With r²SCAN+SOC, we obtain for free holes in stannite CuZn2InS4 (remark: The undoped crystal's own electrons and holes change the coefficient by 10 μV/K or more up to 10¹⁸ per cm³ at 900 K, and the second set's often at heavier doping and lower temperature too. Those values hang on the gap, and on giving electrons and holes the same relaxation time. r2SCAN usually makes a gap too narrow. HSE06 gives these bands a gap of 2.04 eV) a Seebeck coefficient at 600 K (doping 1e+18 per cm³) of 731 μV/K, a Seebeck coefficient at 600 K (doping 1e+19 per cm³) of 533 μV/K, a Seebeck coefficient at 600 K (doping 1e+20 per cm³) of 338 μV/K and a Seebeck coefficient at 600 K (doping 1e+21 per cm³) of 163 μV/K. Calculations on free holes in h-magnesium oxide with HSE06+SOC yield a Seebeck coefficient at 300 K (doping 1e+18 per cm³) of 514 μV/K, a Seebeck coefficient at 300 K (doping 1e+19 per cm³) of 318 μV/K, a Seebeck coefficient at 300 K (doping 1e+20 per cm³) of 141 μV/K and a Seebeck coefficient at 300 K (doping 1e+21 per cm³) of 44 μV/K. Calculations on Sr(SCN)2 [C2/c] with r²SCAN yield a rms displacement at 298 K (Sr, a) of 0.127 Å, a rms displacement at 298 K (Sr, b) of 0.111 Å, a rms displacement at 298 K (Sr, c) of 0.114 Å, a rms displacement at 298 K (C, a) of 0.135 Å, a rms displacement at 298 K (C, b) of 0.119 Å and a rms displacement at 298 K (C, c) of 0.128 Å. With r²SCAN+rVV10, we obtain for Sr6SeS5 [C2/m] a rms displacement along one axis at 298 K (Sr) of 0.092 Å, a rms displacement along one axis at 298 K (Se) of 0.091 Å and a rms displacement along one axis at 298 K (S) of 0.093 Å. Calculations on Ag2HgGeTeSe3 [Cm] with r²SCAN+rVV10 (remark: may be too low, without LO-TO splitting) yield a highest phonon frequency of 276 cm-1. With r²SCAN, we obtain for KLaP2S6 [P2_1/c] (at 300 K) a frequency below which heat is carried (50%) of 32 cm-1 and a frequency below which heat is carried (90%) of 63 cm-1. Calculations on orthorhombic Pr2SiO4Te with r²SCAN yield a highest phonon frequency of 960 cm-1, a highest longitudinal phonon frequency at gamma of 953 cm-1, a mean phonon frequency of 349 cm-1, a Debye temperature of the mean phonon frequency of 669 K, a widest phonon gap of 239 cm-1 and a zero point energy of 64.9 meV/atom. With HSE06+SOC, we obtain for holes in K3Y(BO3)2 [Pnnm] a Seebeck coefficient at 300 K (doping 1e+18 per cm³) of 608 μV/K, a Seebeck coefficient at 300 K (doping 1e+19 per cm³) of 410 μV/K, a Seebeck coefficient at 300 K (doping 1e+20 per cm³) of 219 μV/K and a Seebeck coefficient at 300 K (doping 1e+21 per cm³) of 74 μV/K. With r²SCAN+SOC, we obtain for holes in BaZr(AsO4)2 [C2/m] a Seebeck coefficient at 300 K (doping 1e+18 per cm³) of 727 μV/K, a Seebeck coefficient at 300 K (doping 1e+19 per cm³) of 528 μV/K, a Seebeck coefficient at 300 K (doping 1e+20 per cm³) of 331 μV/K and a Seebeck coefficient at 300 K (doping 1e+21 per cm³) of 139 μV/K. Calculations on MgMnF6 [R-3] (at 600 K) with r²SCAN+U yield a cubic forces at classical thermal displacements percent of harmonic of 23, a four phonon percent of heat carrying phonons scattering of 24 and a tunnelling percent of conductivity of 14. Calculations on CB electrons in Sr4GaTaO8 [Cmmm] with HSE06+SOC yield a Seebeck coefficient at 300 K (doping 1e+18 per cm³) of -539 μV/K, a Seebeck coefficient at 300 K (doping 1e+19 per cm³) of -343 μV/K, a Seebeck coefficient at 300 K (doping 1e+20 per cm³) of -160 μV/K and a Seebeck coefficient at 300 K (doping 1e+21 per cm³) of -62 μV/K. Calculations on NaSr2IO6 [P2_1/c] with r²SCAN yield a rms displacement along one axis at 298 K (Na) of 0.091 Å, a rms displacement along one axis at 298 K (Sr) of 0.092 Å, a rms displacement along one axis at 298 K (I) of 0.063 Å and a rms displacement along one axis at 298 K (O) of 0.101 Å. Calculations on FeVSe2 [P-4m2] with r²SCAN+rVV10 yield a computed band gap of 0.00 eV. Calculations on KCrS2 [R-3m] (at 300 K) with r²SCAN yield a frequency below which heat is carried (50%) of 95 cm-1 and a frequency below which heat is carried (90%) of 212 cm-1. Calculations on tantalum nitride (TaN) [P-62m] with r²SCAN yield a resistivity rise at 300 K of 0.44 % per K, a resistivity at 77 K of 1.2 μΩ cm, a resistivity of 8nm wire along best of three axes at 300 K of 31 μΩ cm, a current weighted mean free path at 300 K of 34 nm, a Drude lifetime at 300 K of 40 fs and an electronic thermal conductivity by Wiedemann Franz at 300 K of 64 W/(m K). Calculations on free holes in TlHP2O7 [P2_1/c] with HSE06+SOC (remark: The holes are so heavy that they may hop rather than move in bands, which the calculation assumes) yield a Seebeck coefficient at 300 K (doping 1e+18 per cm³) of 746 μV/K, a Seebeck coefficient at 300 K (doping 1e+19 per cm³) of 547 μV/K, a Seebeck coefficient at 300 K (doping 1e+20 per cm³) of 349 μV/K and a Seebeck coefficient at 300 K (doping 1e+21 per cm³) of 153 μV/K.